compound, space group, theory, remark, enthalpy of mixing ΔH_mix from the C2/m end members SrMg5Se6 and SrMg5S6 [meV per atom]
Mg5S4Se2Sr, #5, DFT (LDA), doubtful: it includes the strain energy of another functional's geometry, 9.987